Within HSE06, Zn6As2Se3 in I-4m2 is found to have a calculated energy gap of 1.1 eV.
Within DD-r²SCANH with spin-orbit coupling, Rb3K3BaHfNb6O21 in P1 is found to have a calculated energy gap of 4.3 eV.
cubic K2Sn2O3 was studied in HSE06, where its calculated energy gap equals 1.8 eV.
Within HSE06, RbMoBr4 in P21/c is found to have a calculated energy gap of 3.4 eV.
Within HSE06, BeSiP2 in Pmc21 is found to have a calculated energy gap of 1.5 eV.
ZnSc6S4 in Cmcm was studied in r2SCAN, where its calculated energy gap equals 0.0 eV.
Within DD-RSH-CAM with spin-orbit coupling, CuBe2BSe4 in I-42m is found to have a calculated energy gap of 3.2 eV.
NiPtS2 in Pmmm was studied in HSE06, where its calculated energy gap equals 1.0 eV.
Within HSE06, Ga2PSe in P-3m1 is found to have a calculated energy gap of 1.4 eV.
Within HSE06, Cs3InSbAs in Ima2 is found to have a calculated energy gap of 1.2 eV.
CsIr3Te8 in C2/m was studied in r2SCAN, where its calculated energy gap equals 0.0 eV.
Within HSE06, BaNb2Si4O14 in Cmm2 is found to have a calculated energy gap of 5.2 eV.